DFT results

Task: estimate the DFT (PBEsol) result for In<sub>3</sub>SbTe<sub>2</sub> (P-3m1).
Answer: atomic volume 28.5 Å³/atom

Q: What does DFT (PBEsol) give for KNaCuS2 (Cmc21)?
A: The E<sub>f</sub> is -0.73 eV/atom.

Q: What does DFT-LDA give for the neutral O self-interstitial in KYO<sub>2</sub> (P6<sub>3</sub>/mmc) (32-atom cell)?
A: The theoretical largest energy gap near the Fermi level is 3.686 eV and the theoretical energy separation between the highest filled and lowest empty states is 3.686 eV.

Q: What does DFT (PBEsol) give for the (110) surface of W3Mo4 (C2/m) (8.6 Å film)?
A: The E<sub>surf</sub> is 3.47 J m⁻².

Q: What does DFT (PBEsol) give for NaF3 (R-3m)?
A: The E<sub>f</sub> is -1.41 eV/atom.

Q: What does HISS give for a thin film exposing the (100) face of FeCo<sub>2</sub>Pt (about 7 Å thick, with Mn for the outermost Fe)?
A: The density of states N(E) averaged over approximately E<sub>F</sub> ± 0.2 eV is 0.292 states/eV per atom, the electron spin polarization in an energy window around E<sub>F</sub> is -19.52 % and the maximum spin magnetic moment on a single atom is 4.427 μ_B.

Q: What does HSE06 hybrid DFT give for the (10-10) surface of Fe2Co2PtNi (P-3m1) (7.0 Å film) (remark: doubtful: the cells may differ in a second way, such as a distortion that only some of them made, so their differences needn't come from the stated change)?
A: The total magnetic moment per atom is 1.89 μB per atom.

Task: estimate the DFT (PBEsol) result for the (0001) Nb<sub>3</sub>W surface (R-3m) (5.6 Å film) (remark: doubtful).
Answer: density of states N(E) averaged over approximately E<sub>F</sub> ± 0.2 eV 0.986 states/eV per atom